{"compound": "Pt1 S2", "space_group": "P-3m1, no. 164", "method": "HSE06+D3", "magnetic moment [Bohr magnetons per atom]": 0.0}
{"compound": "Al15 As32 B1 Ga16 (103)", "space_group": "I-42m, no. 121", "method": "r²SCAN", "remark": "may be polar", "γ_surf [J/m^2]": 1.1}